Compound	Symmetry	Theory	Valence-band spin splitting [meV]	Linear-in-k valence-band spin-splitting parameter [eV Å]	Spin-orbit-induced spin splitting in the conduction band [meV]	CB spin-splitting coefficient α [eV Å]
Cs$_2$F$_5$Sb	Cmcm, no. 63	r²SCAN+SOC	0.00	0.00	0.00	0.00